DFT results

The reaction [CH3O3S]* + MoO2Cl2 → Cl* + [CH3O3S]MoO2Cl at a full inhibitor layer of methanesulfonic acid (bound by MeSO3H + OH* → CH3SO3* + H2O; 3.4 per nm²) on amorphous SiO2 with 4.1 OH per nm² (1.45 nm² cell, gas at 10 Pa) was studied in transition-state theory on rev-vdW-DF2//r²SCAN+rVV10 (remark: not checked against measurements; an unconfirmed saddle; one patch of a glass that a learned potential made; the slab has a lower form; with estimated vibrations), where its Arrhenius activation energy at 400 °C, relative to the adsorbed state equals 1.55 eV, its common logarithm of the forward reaction rate coefficient (per second, from the adsorbed state) at 400 °C equals 0.7, its log10(k_−1/s⁻¹) for the reverse step at 400 °C equals 6.1 and its lg of the reactive collision probability at the surface at 400 °C equals -13.4.